Simulation summary

| Compound | Space group | System | Functional | Remark | ΔE_sub [eV] |
|---|---|---|---|---|---|
| orthorhombic Al5GaP3Sb3 | Pmm2 | substitutional Ge impurity at the P site (site 2 of 2), 1 out of 6 | DFT-r2SCAN | - | 1.87 |
| Ba4Mg3Zn | P4/mmm | Ga substituting for Zn, 1 in 4 | DFT-HSE06 | - | -0.42 |
| Ni5Ge3 | P63/mcm | Al substituting for Ge, 1 in 12 | SOGGA | doubtful: it includes the strain energy of another functional's geometry | -0.45 |
| tetragonal AlC2Hf | P4/mmm | substitutional Sn impurity at the Al site, 1 out of 8 | SCAN+rVV10 | doubtful: it includes the strain energy of another functional's geometry | 1.82 |
| rhombohedral Ag2Al4Cu | R3m | substitutional Sn impurity at the Al site (next to 3 Ag, 6 Al and 3 Cu), 1 out of 16 | r²SCAN+rVV10 | doubtful: it includes the strain energy of another functional's geometry | 0.69 |
| hexagonal PRbZn | P-6m2 | substitutional Se impurity at the P site, 1 out of 12 | DFT-HSE06 | doubtful: it includes the strain energy of another functional's geometry | -0.06 |
| hexagonal BaGe2Rh3 | P6/mmm | substitutional Sr impurity at the Ba site, 1 out of 6 | DFT-r2SCAN | - | -0.22 |
| RuB2 | Pmmn | Ca substituting for Ru, 1 in 8 | PET-OMAD-S (machine-learned potential) | - | 4.35 |
| trigonal CaI6Mn2 | P-31m | substitutional Se impurity at the I site, 1 out of 18 | rVV10 | - | 1.25 |
| SbP5 | Cm | Te substituting for P (site 2 of 5), 1 in 30 | r²SCAN+D3(BJ) | doubtful | 0.96 |
| orthorhombic GaInSb2 | Pmc21 | substitutional Al impurity at the In site, 1 out of 8 | DFT (LDA) | doubtful: it includes the strain energy of another functional's geometry | -0.16 |
| tetragonal AgCu4Ge3La2 | P-4m2 | substitutional Ga impurity at the Ge site (4-fold site), 1 out of 12 | DFT-HSE06 | - | 0.08 |
| K5HBr4 | I4/mmm | Cs substituting for K (next to 6 Br), 1 in 15 | WC | doubtful: it includes the strain energy of another functional's geometry | 0.15 |
| two-layer pseudowollastonite (CaO3Si) | - | substitutional Lu impurity at the Ca site (site 2 of 2), 1 out of 6 | DFT (LDA) | doubtful: it includes the strain energy of another functional's geometry | 1.73 |
| hexagonal Ag2In | P-6m2 | substitutional Sn impurity at the In site (site 1 of 3), 1 out of 16 | DFT-r2SCAN | - | 0.46 |
| tetragonal Ga2SbY | P4/mmm | substitutional Sn impurity at the Sb site, 1 out of 8 | PET-MAD-S 1.6 (machine-learned potential) | - | 0.10 |
| tetragonal CMo3N3Ta3 | P4mm | substitutional vanadium impurity at the Mo site (next to 2 N), 1 out of 12 | MACE-MPA-0 (machine-learned potential) | - | -0.48 |
| tetragonal AlPt3 | P4/mbm | substitutional Rh impurity at the Pt site (site 3 of 3), 1 out of 24 | MACE-MPA-0 (machine-learned potential) | - | 0.18 |
| trigonal Pd2Si | P31m | substitutional As impurity at the Pd site (4-fold site), 1 out of 18 | rev-vdW-DF2 | doubtful: it includes the strain energy of another functional's geometry | 3.05 |
| rhombohedral P2SbSn4 | R-3m | substitutional In impurity at the Sn site (6-fold site), 1 out of 16 | r²SCAN+rVV10 | doubtful: it includes the strain energy of another functional's geometry | -0.16 |
| beta-Nb2C | P-31m | Lu substituting for Nb, 1 in 18 | DFT-HSE06 | - | 1.54 |
| orthorhombic BPd2 | Pnnm | substitutional In impurity at the Pd site, 1 out of 16 | DFT-HSE06 | - | 1.55 |
| Y2GaSi2 | P4/mbm | Zn substituting for Ga, 1 in 6 | r²SCAN+rVV10 | - | 0.04 |
| trigonal C2N3Nb2Ta3 | P3m1 | substitutional Hf impurity at the Ta site (site 1 of 3), 1 out of 12 | DFT-r2SCAN | doubtful | 0.27 |